Computed values

a free-standing (001) film of 8 cation layers cut from monoclinic (P21/c) Hf0.5Zr0.5O2 (Hf and Zr in alternate planes, in-plane lattice relaxed, with areas as cut, bare) was studied in r²SCAN+rVV10 (remark: not checked against measurements), where its mean bond length in cation plane 7 from the higher-E_vac surface equals 2.114 angstrom and its mean bond length in cation plane 8 from the higher-E_vac surface equals 2.054 angstrom. Within r²SCAN+rVV10, a free-standing (011) film of 8 cation layers cut from polar orthorhombic (Pca21) HfO2 (polar axis c, 1×2 cell, with 1 × (OH⁻ added on the positive face and H⁺ added on the negative face) per 74 Å² cell) (remark: not checked against measurements) is found to have a bond length averaged over cation layer 7 counting inward from the face toward which the polarization points of 2.133 angstrom and a bond length averaged over cation layer 8 counting inward from the face toward which the polarization points of 2.077 angstrom. a substrate-free ZrO2 film with a thickness of 8 cation layers, cut parallel to the (011) plane of the polar Pca21 crystal (polar direction c, strained -1.5% along both in-plane directions, no surface passivation, sides designated by the polarization of the bulk-truncated slab) was studied in r²SCAN+rVV10 (remark: not checked against measurements; the film left that phase as it relaxed, and what it became depends on the search), where its bond length averaged over cation layer 7 counting inward from the face toward which the polarization points equals 2.140 angstrom and its bond length averaged over cation layer 8 counting inward from the face toward which the polarization points equals 2.112 angstrom.